Calculated properties

Formula & Symmetry & Case & Method & Remark & Result \\
\hline
epsilon1-Cu3Ge & Pmmn & r2SCAN structure, axes a < c < b & r2SCAN + spin-orbit coupling + Boltzmann transport with a constant relaxation time & the same calculation in r2SCAN missed its lab check on Hall coefficients for a constant mean free path & weak-field ordinary Hall coefficient at 295 K with the magnetic field along the a axis 1.40 ×10⁻¹⁰ m³/C; ordinary low-field Hall coefficient R_H for B ∥ b at 295 K (negative for electrons) 0.498 ×10⁻¹⁰ m³/C; low-field ordinary Hall coefficient R_H at 295 K for B ∥ c 1.07 ×10⁻¹⁰ m³/C; direction-averaged ordinary low-field Hall coefficient R_H at 295 K (negative for electrons) 0.990 ×10⁻¹⁰ m³/C \\
polar orthorhombic (Pca21) Hf0.5Zr0.5O2 with La on 6.25% of the cation sites and compensating vacancies on 1.56% of the O sites & - & (111) film at -1% biaxial strain, one quasi-random Hf15Zr15La2O63 cell & GGA-PBEsol & not checked against measurements & orientationally averaged static dielectric constant, clamped cell 24.6; ε_zz^S (static, z along the film normal) 25.6; mean electronic dielectric constant 5.29; clamped static relative permittivity along a (long axis) 21.9; ε_22(0), electronic plus ionic, at fixed strain 25.9; ε_cc(0) at fixed strain, c being the polar axis 25.9 \\
amorphous SiO2 surface with an OH density of 4.1 nm⁻² & - & reaction [C2H3O2]* + Hf(NMe2)4 → NMe2* + [C2H3O2]Hf(NMe2)3 (Hf(NMe2)4 = tetrakis(dimethylamido)hafnium) at a full inhibitor layer of acetic acid (bound by AcOH + OH* → C2H3O2* + H2O; 3.4 per nm²), 1.45 nm² cell, gas at 10 Pa & transition-state theory on rev-vdW-DF2//r2SCAN+rVV10 & not checked against measurements; from a constrained structure, not a true saddle; one patch of a glass that a learned potential made; the slab has a lower form; with estimated vibrations & E_a(from adsorbed state, 250 °C) in the Arrhenius rate law 0.23 eV; log10 of the forward rate constant from the adsorbed state (s⁻¹) at 250 °C 10.9; log10 of the reverse rate constant in s⁻¹ at 250 °C 3.8; log10 of the probability of reaction per gas-surface collision at 250 °C -4.6 \\
TiN & Fm-3m & in biaxial tension in (110), equal strains in the plane, free along its normal & r2SCAN meta-GGA & run without spin, though a magnetic state lies lower at the highest stress; past the first instability in r2SCAN & strain along the plane normal under 10% biaxial strain -4.5 %; strain along the plane normal under 12% biaxial strain -5.0 %; strain along the plane normal under 14% biaxial strain -5.6 %; strain along the plane normal under 16% biaxial strain -6.1 %; strain along the plane normal under 18% biaxial strain -6.6 %; strain along the plane normal under 20% biaxial strain -7.2 % \\